{"compound": "a Si dangling bond (backed by two O and one Si) near the interface of SiO2 on Si(110)", "system": "1.4 Å into the amorphous SiO2 from interface 1, total charge 0, reaction: Si• + HCl → Si-Cl + H", "method": "DFT-r2SCAN", "remark": "one path at one site in one model; not checked against measurements", "energy of the initial state relative to the neutral dangling bond alone and HCl in the gas [eV]": 0.39, "energy of the transition state relative to the neutral dangling bond alone and HCl in the gas [eV]": 0.99, "energy of the final state relative to the neutral dangling bond alone and HCl in the gas [eV]": 0.36, "reaction energy from separated reactants to separated products [eV]": 0.39}